the Zr adatom on Si/Zr-terminated CuAl2-type Zr2Si(101), ideal cut, lowest-energy termination / RPBE (remark: the same calculation in r2SCAN missed its lab check on pure metals' adatoms; uses lower magnetic states in which it wasn't relaxed; this ideal face wouldn't be stable in equilibrium) / migration barrier along [-1-11]: 1.61 eV / activation energy Q for [-1-11] diffusion, formation plus migration, at exact stoichiometry and 300 °C: 2.24 eV / migration barrier across [-1-11]: 2.12 eV / diffusion activation energy Q = E_f + Em across [-1-11], stoichiometric crystal at 300 °C: 2.76 eV
amorphous In-Ga oxide (In:Ga = 1:1), O atom (bonded to 2 In and 1 Ga; 3.69 Å from the defect) at an O vacancy (charge +2; the missing O was bonded to 1 In and 2 Ga; nearest metals Ga at 2.3 Å, Ga at 2.3 Å, Ga at 2.6 Å, Ga at 2.8 Å and In at 3.1 Å) / r2SCAN (remark: such values missed their lab check; a learned potential made the glass) / C_Q (e²qQ/h) of ¹⁷O: 4.21 MHz / quadrupolar asymmetry: 0.25
Si0.5Ge0.5(100)-(2×1) with one H per dimer atom, after adsorption of 1.6 HCl per nm², surface unit cell of 1.23 nm² / r²SCAN+rVV10 (remark: a rebuilt layer, which a real surface needn't reach; one random arrangement of the alloy) / back bonds broken per computational cell: 2
Mo(OH)* → Mo* + OH* on the Mo(321) surface / optB88-vdW//rev-vdW-DF2 (remark: this method puts whole depositions too far uphill) / reaction energy at infinite separation of the adsorbed species: -0.22 eV
hydroxylated α-Al2O3 substrate, (0001) face, bridging OH site density 15.3 nm⁻², reaction O-H* + (O)2HfCl2* → (O)3HfCl* + HCl (later ligand exchange; following O-H* + HfCl4 → O-HfCl3* + HCl and then O-H* + O-HfCl3* → (O)2HfCl2* + HCl; the grafted Hf is bonded to two O and two OH of the surface), surface cell area 1.37 nm² / rev-vdW-DF2//r²SCAN+rVV10 (remark: not checked against measurements) / ΔE to the non-interacting products (reaction energy): 1.14 eV / reaction energy to the separated products at the best site found: 1.08 eV / reaction energy ΔE before by-product desorption, products adsorbed: 0.87 eV / desorption energy of the gaseous product: 0.28 eV
conversion of adsorbed CHCHCHCHCH and adsorbed oxygen into adsorbed CHCHCHCHC and adsorbed OH on Ru(0001) / harmonic transition-state theory on r²SCAN+rVV10//rev-vdW-DF2 (remark: the same calculation in rev-vdW-DF2 missed its lab check on barriers) / log10 of the site-normalized forward rate constant in s⁻¹ at unit coverages, 200 °C: -1.9 / log10 of the site-normalized forward rate constant in s⁻¹ at unit coverages, 300 °C: 0.8 / log10 of the site-normalized forward rate constant in s⁻¹ at unit coverages, 400 °C: 2.7 / log10 kb (s⁻¹ per site, unit coverages) at 300 °C: 3.0
Zr adatom on Al-terminated D023 Al3Zr(101), most stable termination, unreconstructed / PBEsol (remark: not checked against measurements; its lowest form is Zr on Al's site plus Al adatom; uses lower magnetic states in which it wasn't relaxed) / effective energy of formation at 300 °C with respect to the bulk stoichiometric crystal: 1.63 eV
Ga-doped wurtzite Zn0.67Mg0.33O with Ga on 12.5% of cation sites and charge-compensating vacancies on 6.25% of cation sites, cell relaxed to zero stress, single Zn23Mg16Ga6O48 SQS, all units switched together via the layered hexagonal phase / PBEsol / Ps along c (ΔP/2): 73.9 μC cm⁻²
O_i point defect near the interface of a-Al2O3 on a-InGaZnO4, 5.3 Å into the amorphous InGaZnO4 from interface 2, bonded to 1 Ga + 1 O + 1 Zn at charge +2, bonded to 1 Ga + 2 In at charge -2 / HSE06 (remark: one site in one model; the defect moves or rebonds away from this site; its depth differs with its charge) / total spin moment in charge state +2: 0.00 Bohr magnetons / shortest bond length of the O atom, to O, charge state +2: 1.431 Å / IAO partial charge on O (charge state +2): -0.52 e
B3-type AlN with Lu at 16.7% cation-site occupancy, fully relaxed Al40Lu8N48 supercell, one special quasi-random structure / r²SCAN+rVV10 (remark: not checked against measurements) / a: 4.486 Å
Si(100)-(2×1):Cl with one Cl on each dimer atom, etch step Cl2(g) → Cl (near the surface, with no covalent bond to it) + Cl (on a further Si), with none of the surface's bonds parted (the first reaction of Cl2 near the Si-Ge back bond of (*Ge)SiCl3; once the site has reacted with 2 Cl2; Ge in place of three of the site's Si neighbours), surface unit cell of 1.18 nm² / transition-state theory on rev-vdW-DF2//r²SCAN+rVV10 (remark: r2SCAN+rVV10 missed its lab check on barriers; a higher saddle may lie on the way; another bond may react more easily; includes the strain of a crowded layer) / log10 of the rate per empty site in s⁻¹ for gas-phase reactant at 1 Torr crossing the barrier at 25 °C: -14.5 / log10 of the rate per empty site in s⁻¹ for gas-phase reactant at 1 Torr crossing the barrier at 250 °C: -7.2 / log10 of the rate per empty site in s⁻¹ for gas-phase reactant at 1 Torr crossing the barrier at 600 °C: -3.2 / log10 k (k in s⁻¹) at 25 °C, starting from the adsorbed state: -7.8 / log10 k (k in s⁻¹) at 250 °C, starting from the adsorbed state: 0.5
dissociation of adsorbed PO into adsorbed O and P on Al/Co-terminated CoAl(110) / rev-vdW-DF2 (remark: this method missed its lab check) / energy barrier for the surface reaction from the adsorbed initial state: 0.18 eV
Ga2O3 with an amorphous structure, O atom (bonded to 4 Ga; 3.73 Å from the defect) at interstitial H (charge +1; as a hydroxyl; nearest metals Ga at 2.2 Å, Ga at 2.3 Å, Ga at 2.6 Å, Ga at 2.9 Å and Ga at 2.9 Å) / r2SCAN (remark: not checked against measurements; a learned potential made the glass; includes a lasting rearrangement of the glass; without the cell's charged background, about 0.2 eV higher per unit of positive charge; with the core hole its sign may differ) / initial-state oxygen 1s core-electron binding energy minus its mean value in the film without defects: 0.31 eV / initial-state contribution to the O 1s binding energy shift, referenced to the same atom with no defect present: -0.04 eV
decomposition of surface-bound Al(CH3CH(CH2)CH3)(C5H5) into adsorbed Al(CH3CH(CH2)CH3) and cyclopentadienyl fragments on the (110) face of NiAl terminated by aluminum and nickel / harmonic transition-state theory on rev-vdW-DF2 (remark: this method missed its lab check on barriers; the saddle is mainly another motion than the bond's breaking) / base-10 logarithm of the forward reaction rate constant in s⁻¹ at 200 °C: 9.2 / base-10 logarithm of the forward reaction rate constant in s⁻¹ at 300 °C: 9.7 / base-10 logarithm of the forward reaction rate constant in s⁻¹ at 400 °C: 10.0 / log10 kb (s⁻¹ per site, unit coverages) at 300 °C: 9.2
Cd-atom interstitial in amorphous SiCN:H film material with hydrogen concentration of 39 at.%, q = +2, EF = Eg/2 above the VBM, average of the lowest-energy sites of all cells / r²SCAN+rVV10 on r²SCAN geometries (remark: not checked against measurements; the glass is a bond-switching model; the glass settled further in some cells) / solution energy relative to bulk Cd: 3.39 eV / insertion energy relative to an isolated Cd atom: 2.05 eV
CNH2* → CNH* + H* on W(110) / rev-vdW-DF2 / d(N–H) at the transition state for the bond being cleaved: 1.41 Å / rigid-slab imaginary frequency at the first-order saddle point, given as a positive number: 1418 1/cm / net Bader charge of the adsorbate at the transition state: -1.03 e / ZPE correction to the forward barrier: -0.24 eV